First-principles data

According to r²SCAN ΔSCF on r²SCAN+rVV10 geometries, a Hf atom (in C8H25HfN4; bonded to 4 N, and to 2 O of the surface) of reacted Hf(NMe2)4 (turned into C8H25HfN4 (with H from the slab, on Hf and O)) on hydroxyl-covered monoclinic HfO₂(001) with a bridging OH density of 7.6 × 10¹⁴ cm⁻² (at a coverage of 0.95/nm²) (remark: its lab check passed, but had no case like this; its calibration, in a metal, may not carry over; other products may be lower; less sure for a transition metal in a compound) has a Hf 4f7/2 core-electron binding energy (CEBE) from the adsorbate-free substrate's vacuum level on a scale anchored to one measured line of 21.10 eV.

According to RPBE ΔSCF on r²SCAN+rVV10 geometries, an O atom (bonded to H, and to 2 Al and Ni of the surface) of intact adsorbed OH on pristine NiAl(110) (at a coverage of 1.08/nm²) (remark: its lab check passed, but had no case like this) has an O 1s core-level binding energy relative to EF (calibrated against one experimental peak) of 532.28 eV.

At the r²SCAN with HSE06 band edges level, interstitial Si in monoclinic ZrO2 (P21/c) (in the growth that favours it most, with chemical potentials relative to the elements of -0.02 eV for Si) (remark: a lower state may be missing; an unsure finite-size correction; not checked against measurements) shows a formation energy (charge +4, Fermi level at VBM) of -10.68 eV and a defect formation energy E^f for a mid-gap Fermi level of -0.27 eV.

According to optB88-vdW//rev-vdW-DF2, the reaction NH* + O* → OH* + N* on Ru(10-11) (remark: not checked against measurements) has a ΔE of reaction with adsorbates at infinite separation of 0.58 eV.

At the scalar-relativistic ωB97M-V level, an isolated pair of neutral Rh and Hg atoms (lowest electronic state found, relative to the separate atoms) (remark: not checked against measurements) shows an interaction energy at a separation of 0.4 Å of 8072.3 eV, an interaction energy at a separation of 0.45 Å of 5619.3 eV, an interaction energy at a separation of 0.5 Å of 4025.2 eV, an interaction energy at a separation of 0.6 Å of 2218.1 eV, an interaction energy at a separation of 0.7 Å of 1280.3 eV and an interaction energy at a separation of 0.8 Å of 751.7 eV.

According to rev-vdW-DF2, SH substituting for Se in freestanding single-layer InSe (remark: depends on the cell's size; one charge is never the lowest in HSE06 (negative U); such values missed their lab check) has an ε(0/−) − Ev of 1.00 eV, an Ec − ε(0/−) of 0.46 eV and a vacuum-aligned ε(0/-1) of -5.15 eV.

At the ωB97X-D3(BJ) level, gaseous Fe(OAc)2 (name: bis(acetato)iron) shows a distance from the iron centre to a ligand oxygen atom of 2.067 Å, a minimum bond angle θ(O–Fe–O) of 64 ° and a largest ∠O–Fe–O of 136 °.

According to r²SCAN+rVV10 with spin–orbit coupling, freestanding 1T-SnS₂ monolayer with one K adatom (remark: a shallow level, mostly set by the cell's size; depends on the cell's size; such values missed their lab check) has an ε(+/0) − Ev of 1.60 eV, an Ec − ε(+/0) of 0.35 eV and a vacuum-aligned ε(+1/0) of -5.51 eV.

At the rev-vdW-DF2 level, the reaction Al(C2H5)2Cl* → Al(C2H5)Cl* + C2H5* on Al/Sc-terminated Al3Sc(111) (remark: this method puts whole depositions too far uphill) shows a ΔE of reaction with adsorbates at infinite separation of -0.10 eV.

At the RPBE on rescaled rev-vdW-DF2 geometries level, As-substituted hexagonal MoSi₂(101̄1) (one Mo site, 1.7 Å below the Si-terminated surface) (relaxed As position: off-site) (remark: the same calculation in rev-vdW-DF2 missed its lab check on pure metals; metastable, as the impurity lies lower away from the site) shows a reaction energy of As-for-Mo substitution by AsH₃ gas, with 3/2 H₂(g) and solid Mo as by-products of 1.51 eV and a ΔE_seg (this site minus the equivalent site at 4.6 Å depth) of -2.85 eV.

According to DFT-PBEsol, polar orthorhombic (Pca21) ZrO₂ with Al on 6.25% of the cation sites and Ta on 6.25% of the cation sites (zero external stress, one Zr₂₈Al₂Ta₂O₆₄ SQS supercell, one domain, index 1 for the long axis and 3 for the polar axis, pointing along P relative to fluorite) (remark: not checked against measurements) has a stiffness matrix element C11 of 317 GPa, a stiffness matrix element C22 of 366 GPa, a stiffness matrix element C33 of 366 GPa, a stiffness matrix element C23 of 125 GPa, a stiffness matrix element C13 of 95 GPa and a stiffness matrix element C12 of 123 GPa.

According to DFT-r2SCAN, an O atom (bonded to 1 In and 3 Zn; 3.20 Å from the defect) at interstitial H (charge -1; as a hydroxyl; nearest metals Zn at 2.3 Å, Zn at 2.6 Å, Zn at 2.6 Å, Zn at 2.6 Å and Zn at 2.7 Å) in amorphous In-Zn oxide (In:Zn = 1:2) (remark: not checked against measurements; a learned potential made the glass; it may ionize in a larger cell; metals trap two of the electrons, and in HSE06 such forms are almost never as stable as charge +1; without the cell's charged background, about 0.2 eV higher per unit of positive charge; with the core hole its sign may differ) has an initial-state O 1s core-level binding energy shift relative to the O average in the defect-free film of -0.13 eV and a ΔEB(O 1s, initial state) with respect to the same site in the defect-free cell of -0.60 eV.

At the r²SCAN on HSE06 geometries level, a vacancy of Ga in zinc-blende GaP (F-43m) (charge -1, spin 1, about C3v symmetry) (remark: such values missed their lab check; not corrected for spin contamination) shows a ZFS parameter D (spin-spin only) of 783 MHz and an absolute value of the rhombic ZFS parameter E (spin-spin part) of 0.00 MHz.

At the HSE06 (partly with r²SCAN force constants) + T-matrix and Boltzmann transport level, interstitial N (Nᵢ) in cubic boron monoarsenide (F4̄3m, no. 216) (BTE-RTA, T = 300 K, q = -1, n_def = 1e20 cm⁻³, carrier-phonon scattering not included) (remark: the same calculation in r2SCAN missed its lab check on dopants that give free carriers; from a small supercell, whose images affect the defect strongly; rough, as an atom is too loosely held to be harmonic; rough, as it relaxed to another structure than r2SCAN's; that move may be an artifact of one k-point; rough, as its distortion may be an artifact of one k-point) shows a phonon frequency f_50 at 50% of the accumulated κph of 3.8 THz and a phonon mean free path at 50% cumulative thermal conductivity of 270 nm.

At the DD-RSH-CAM level, Bi on W's site in 2H-WS2 (P63/mmc) (remark: not converged with the cell's size; a lower state may be missing; this method missed its lab check on levels) shows a ZPL position for electron capture by a center of charge 0 of 1.28 eV, a reorganisation energy λ for electron capture by a centre of charge 0 of 0.02 eV, an emission peak energy for radiative electron capture in charge state 0 of 1.26 eV and a 300 K emission peak width (FWHM) for capture of a CBM electron by the 0 charge state of 0.08 eV.

At the ωB97M-V//r²SCAN+rVV10 level, the reaction O-H* + O-Hf(C5H5)(NMe2)2* → (O)2Hf(C5H5)(NMe2)* + HNMe2 (later ligand exchange; following O-H* + HfCp(NMe2)3 → O-Hf(C5H5)(NMe2)2* + HNMe2; the grafted Hf is bonded to one O of the surface) on non-crystalline SiO₂ with 4.1 surface OH per nm² (1.45 nm² slab cell) (remark: not checked against measurements; one patch of a glass that a learned potential made) shows a reaction energy to the separated products of 0.07 eV, a reaction energy, final state = products on the surface before desorption of -0.59 eV and an energy required to desorb the gaseous product of 0.66 eV.

At the r²SCAN-D4/SMD//B3LYP-D4 level, the aqueous cleavage of the Si-As bond of Si(OH)3-AsH2 (a cluster model of arsenic-doped silicon) by water (3 further explicit waters, in pure water, an alternative to the lowest path found, associative path) (remark: this method missed its lab check) shows a Gibbs free energy of activation ΔG‡ at 25 °C for the greatest climb from the reactants or any previously reached minimum of 64.8 kJ mol⁻¹.

At the r²SCAN+rVV10 level, CH₄ adsorbed on H-terminated 4H-SiC(0001), with one H on each top Si atom (molecular adsorption, coverage 1.02 nm⁻²) shows a net Bader charge of the adsorbate of -0.01 e and a vacuum level shift upon adsorption of -0.02 eV.

At the LDA on r²SCAN geometries level, the (111) coherent twin boundary in BN (boron nitride) (F4̄3m, no. 216) (rotation twin, 3% compression along the plane normal, enthalpy at that constant normal stress) (remark: not checked against measurements) shows a fault energy per unit area of 151 mJ/m².

According to RPBE, the Σ3 (111)[1-10] symmetric tilt grain boundary in bcc Mo (0 K tensile test normal to the GB at fixed cross section, bicrystal model with 30 sites, 4.5 Å smallest width and 14 Å GB spacing, plane waves up to 450 eV, elongation relative to the clean bicrystal, tension positive) (remark: not fully relaxed) has a normal component of stress at 21.75% extension of 22.1 GPa, a normal component of stress at 22.5% extension of 23.5 GPa and a normal component of stress at 24% extension of 22.9 GPa.

According to scalar-relativistic MP2, an isolated pair of neutral Ni atoms (lowest electronic state found, head-on collision, by centre-of-mass energy) (remark: not checked against measurements; far from CCSD(T), as second order isn't enough) has a r_min at 3 eV of 1.456 Å and a r_min at 10 eV of 1.329 Å.

According to scalar-relativistic r²SCAN, a pair of neutral Cu and Sb atoms in vacuum (lowest state found, E(AB) − E(A) − E(B)) (remark: not checked against measurements) has an interaction energy at a separation of 1.3 Å of 38.81 eV, an interaction energy at a separation of 1.4 Å of 23.95 eV, an interaction energy at a separation of 1.5 Å of 14.43 eV, an interaction energy at a separation of 1.6 Å of 8.267 eV, an interaction energy at a separation of 1.8 Å of 1.641 eV and an interaction energy at a separation of 2 Å of -1.078 eV.

At the r²SCAN+rVV10 level, MeCHO adsorbed on Co(0001), with a full layer of H in fcc hollows (molecular adsorption, coverage 1.19 nm⁻²) (remark: at best metastable, as a reacted form is lower in r2SCAN+rVV10) shows a deformation energy of the surface of 0.00 eV, a distortion energy of the adsorbate, E_dist,ads of 0.00 eV, an adsorbate-slab interaction energy, excluding deformation energies of -0.29 eV and a change in nonlocal dispersion energy on adsorption of -0.20 eV.

According to HSE06 on r²SCAN+rVV10 geometries, wurtzite GaN containing 16.7 at.% erbium relative to total cations (stress-free, single Ga₄₀Er₈N₄₈ special quasirandom structure, lowest-barrier path found without constraints for polarization reversal in 48 formula units) (remark: not checked against measurements) has a barrier height for polarization switching of 86.8 meV per formula unit.